Calculated properties

According to DFT-PBE, In2GaAlSb4 (space group Pmm2) has an a-axis length of 4.545 Å, a b-axis lattice constant of 9.089 Å and a c lattice constant of 6.434 Å. According to GFN1-xTB (tight binding), V_Se^0 (site 1 of 3) in W2SSe3 (space group P-6m2) (36 atoms/cell) has a calculated max. energy gap near E_F of 0.596 eV and a calculated electronic gap between occupied and empty levels of 0.596 eV. According to PET-OMat-S (machine-learned potential), C_i^0 in ZrTiSiGe (space group Pm) (32-atom cell, μ_i = μ_i(pure element)) has a defect formation enthalpy ΔH_f of 1.77 eV. At the DFT-PBE level, In2Al3As4Sb (space group Cm) shows an a-axis length of 7.368 Å, a b-axis lattice constant of 4.254 Å and a c lattice constant of 17.51 Å. According to DFT-PBEsol, N_O in MgZnO2 (space group R-3m) (biaxially strained by -3% in the (0001) plane ({111} in cubic notation), substituted fraction 1/14) has an a-axis length of 2.917 Å, a c lattice constant of 14.96 Å, an average bond length at the dopant site (6 nearest neighbors) of 2.085 Å and a relative change in volume per atom of 0.457 %. At the DFT-PBEsol level, the (010) surface of PtPdSi2 (space group Pmc21) (6.0 Å film) shows a surface energy σ of 2.19 J/m^2. According to DFT-r2SCAN, NbP(110) surface (space group I41md) (5.9-Å-thick slab) has a surface energy σ of 2.26 J/m^2. According to DFT-PBEsol, the (110) surface of RbNaClI (space group P4mm) (6.5 Å film) has an ionisation energy of 5.94 eV.